Computed values

When trigonal LuZr₂N₃ (P-3m1) is calculated with PET-OMat-S (machine-learned potential), the bulk modulus B0 is 215 GPa.
When hexagonal RbKLiP (P6₃mc) is calculated with DFT-HSE06, the bulk modulus B0 is 9 GPa.
We ran DFT-HSE06 on tetragonal MoPdZn₂ (P4/mmm) and found that its bulk modulus B0 is 167 GPa.
We ran DFT-PBEsol on hexagonal V₂NAs (P6₃/mmc) and found that its bulk modulus B0 is 224 GPa.
We ran DFT (LDA) on orthorhombic CsRbLi₄Sb₂ (Pmm2) and found that its bulk modulus B0 is 19 GPa.
We ran SevenNet-0 (machine-learned potential) on tetragonal Zn₄OTe₂S (P-42m) and found that its bulk modulus B0 is 59 GPa.
We ran GFN1-xTB (tight binding) on tetragonal PbGe₂Si₅ (I-42m) and found that its bulk modulus B0 is 69 GPa.
When tetragonal Ca₂MgNBi (P4/mmm) is calculated with DFT-PBEsol, the bulk modulus B0 is 64 GPa.
We ran DFT-PBEsol on rhombohedral CdMn₂TiO₆ (R3) and found that its bulk modulus B0 is 176 GPa.
We ran MACE-MPA-0 (machine-learned potential) on BaLaAu2Sn2 (P-3m1) and found that its bulk modulus B0 is 41 GPa.
We ran GAM on orthorhombic NbWMo₃ (Cmcm) and found that its bulk modulus B0 is 254 GPa.
When Cd2Mg2STe3 (Pmm2) is calculated with PET-OMAD-S (machine-learned potential), the bulk modulus B0 is 41 GPa.
When hexagonal B₄AsP₃ (P6₃mc) is calculated with DFT-PBEsol, the bulk modulus B0 is 163 GPa.
When α-ZrCr₂ is calculated with PET-OMAD-S (machine-learned potential), the bulk modulus B0 is 167 GPa. Experiment gives it a bulk modulus of 162 GPa (C15).
We ran PET-OMAD-S+D3(BJ) (machine-learned potential) on Sr2SeI2 (P-3m1) and found that its bulk modulus B0 is 25 GPa.
We ran DFT-HSE06 on Gd3RbTl2S6 (C2/m) and found that its bulk modulus B0 is 45 GPa.
We ran PET-OMAD-S (machine-learned potential) on tetragonal GaB₄As₄Sb (I-4) and found that its bulk modulus B0 is 111 GPa.
When monoclinic Cu₃AuSb₈ (C2/m) is calculated with DFT-PBEsol, the bulk modulus B0 is 80 GPa.
We ran PET-OMat-S (machine-learned potential) on tetragonal K₂NaLiTe₂ (P-4m2) and found that its bulk modulus B0 is 18 GPa.
We ran DFT-PBEsol on PtAg5 (P-6m2) and found that its bulk modulus B0 is 141 GPa.
When cubic TiRhNiAl (F-43m) is calculated with MACE-MPA-0 (machine-learned potential), the bulk modulus B0 is 170 GPa.
When hexagonal TiRhSn (P6₃/mmc) is calculated with DFT-HSE06, the bulk modulus B0 is 172 GPa.
We ran PET-OMat-S (machine-learned potential) on monoclinic Pt₃PdSi₂ (Cm) (remark: doubtful: the cell is unstable against strain in DFT) and found that its bulk modulus B0 is 185 GPa.
We ran DFT-PBEsol on BaCd2AgZn (I4mm) and found that its bulk modulus B0 is 48 GPa.